Computed values

[r2SCAN+rVV10//rev-vdW-DF2] reaction MoHCp(CO)3(g) + 3/4 CH3OH(g) → Mo(s) + CpH(g) + 3/8 CH2CHCCH(g) + 3/2 CO2(g) + 3/4 HCHO(g) (remark: this method missed its lab check, putting depositions too far uphill): electronic energy of reaction = 1.20 eV, Gibbs free energy of reaction at 200 °C and 1 bar partial pressure of each gas = -0.03 eV, Gibbs free energy of reaction at 300 °C and 1 bar partial pressure of each gas = -0.28 eV, Gibbs free energy of reaction at 400 °C and 1 bar partial pressure of each gas = -0.52 eV